First-principles data

Task: estimate the r²SCAN result for the point defect P_S (site 3 of 3) in Hg₅ZnS₃Se₃ in P3m1, No. 156 (substitution level 1/9).
Answer: substitution energy 1.6 eV

Task: estimate the r²SCAN result for the neutral point defect Bᵢ in Zr₃TiMoC₅ in Cm, No. 8 (30 atoms/cell).
Answer: DOS near E_F (about ±0.4 eV) 0.239 states/eV per atom

Task: estimate the LDA result for a (100) film of Au2Cu8Ge (about 13 Å thick (on the ordered crystal's own axes), with Pt for the outermost Au).
Answer: vacuum work function 5.4 eV

Task: estimate the r²SCAN result for a Sc₂Pd₂Ga(001) slab in Immm, No. 71 (thickness t = 11.5 Å).
Answer: vacuum work function 2.7 eV

Task: estimate the PBEsol result for a Li₂RaSiS₄(100) slab in I4̄2m, No. 121 (thickness t = 6.6 Å).
Answer: specific surface energy 0.4 J/m^2

Q: What does PBEsol give for the neutral point defect Va_Sn in BaNi₂Sn₂O₇ in I4/mmm, No. 139 (relative to the pure elements, supercell of 24 atoms) (remark: not the ground state)?
A: The formation energy E_f is 4.6 eV.

Q: What does vdW-DF3-opt1 give for Ge₃SSe₅ in P31m, No. 157?
A: The calculated energy band gap is 0.0 eV.

Q: What does HSE06 give for the neutral point defect Va_Ni in TiPdNiAl in F4̄3m, No. 216 (relative to the pure elements, supercell of 32 atoms) (remark: doubtful: it includes the strain energy of another functional's geometry)?
A: The formation energy E_f is 1.3 eV.